Crystal, Space group, System, Theory, Result
half-Heusler TaCoSn, F-43m, -, r²SCAN+rVV10, G 98 GPa; Young's modulus of elasticity 249 GPa
RbCuSe, Pmma, -, r²SCAN+rVV10, first-step mass loss due to Se release 11.5 %
CuCr2O7, P1, element: Li, r²SCAN+U, average lithium insertion voltage 3.83 V; Li insertion capacity 94 mAh/g
CsMo3O8, P-3m1, -, r²SCAN+U, formation energy -2.08 eV atom⁻¹
LuNi3Sn2, P-62m, -, r2SCAN, magnetization M 0.00 Bohr magnetons per atom
Ta4GaC3, P3m1, -, r2SCAN, magnetization M 0.00 Bohr magnetons per atom
Tl2VF5, P4/mmm, -, r²SCAN+U, largest local moment 1.52 μB; μ0M 0.00 T; ferromagnetic stabilization energy relative to the lowest competing magnetic order -12 meV per magnetic atom
SrV2F6, P-31m, -, r²SCAN+U, calculated smallest direct gap 2.67 eV
Cd4OF6, P-42m, -, r2SCAN, formation energy -2.15 eV atom⁻¹
Ac3AgSnS7, P2_1, -, HSE06, calculated smallest direct gap 2.05 eV; density 5.90 g cm⁻³; ΔE vs. competing phases 109 meV atom⁻¹
NiCO3, R-3c, -, r2SCAN, magnetization M 0.00 Bohr magnetons per atom
HfSnCl6, R-3, -, HSE06, calculated energy gap 3.55 eV
BiOF, I4/m, -, PBE, magnetization M 0.00 Bohr magnetons per atom
ScAlO3, R3c, -, HSE06, calculated energy gap 6.70 eV
Ti4Co3Cu, Im-3m, -, r2SCAN, density 6.57 g cm⁻³; E_coh 4.91 eV atom⁻¹; DOS(EF) 0.521 per eV per atom
Li3LaP2, P-3m1, start: HSE06, GW (G0W0 from HSE06), calculated energy gap 1.16 eV
LiHSO4, P1, -, r²SCAN+rVV10, magnetization M 0.00 Bohr magnetons per atom
NaBiTc2O6, R3, -, r2SCAN, formation energy -1.61 eV atom⁻¹
BaLaScO4, P4/nmm, -, PBE, calculated smallest direct gap 3.55 eV
CsIF, I4/mmm, -, HSE06, calculated energy gap 2.79 eV
LuCuS2, Pnma, -, PBE, magnetization M 0.00 Bohr magnetons per atom
ReCl5, C222_1, -, HSE06, calculated energy gap 0.65 eV
VMoN2, P6_3/mmc, -, r2SCAN, density 7.63 g cm⁻³; E_coh 5.88 eV atom⁻¹; DOS(EF) 0.36 per eV per atom
I, Immm, -, PBE, magnetization M 0.00 Bohr magnetons per atom